compound & system & method & remark & shortest adsorbate-surface Mo-Mo bond length [Å] & d_min(C–Mo), adsorbate C to surface Mo [Å] & d_min(O–Mo), adsorbate O to surface Mo [Å] & longest C–C bond in the adsorbed species [Å] & max. Mo-O bond length (adsorbate) [Å] & max. C-O bond length (adsorbate) [Å] \\
\hline
MoO2(acac)2 adsorbed on Mo(110) precovered with 9.1 NH per nm² & 1.75 nm² cell, acac: acetylacetonate & rev-vdW-DF2 & the layer rearranges into a higher form than its reference, and a lower one may exist; the layer has a lower arrangement that the search missed & 2.57 & 2.26 & 2.08 & 1.52 & 2.14 & 1.43 \\